DFT results

Formula  Symmetry  Method  C44 [GPa]  Polycrystalline Poisson's ratio ν (Hill average)  Longitudinal acoustic velocity (polycrystalline average) [km s⁻¹]  Speed of sound (shear waves, polycrystal) [km s⁻¹]  Elastic-constant Debye temperature TD [K]
Zn5CdCuSe7  R3m  PET-OMat-S (machine-learned potential)  19.90  0.317  4.013  2.077  239.9